{"compound": "•N≡Si2Ga dangling bond with an added F, near the interface of Si3N4 on polar-face Al0.25Ga0.75N", "system": "1.3 Å deep in a-Si3N4 beyond interface no. 1 (metal-polar Al0.25Ga0.75N(0001))", "method": "HISS", "remark": "one site in one model; a lower structure may be missing; the passivant also bonds to other atoms; the passivant doesn't stay bonded at the defect; the defect moves or rebonds away from this site; the same calculation in HSE06 missed its lab check", "thermodynamic charge transition level ε(0/-1) referenced to the Al0.25Ga0.75N valence band maximum [eV]": 1.11}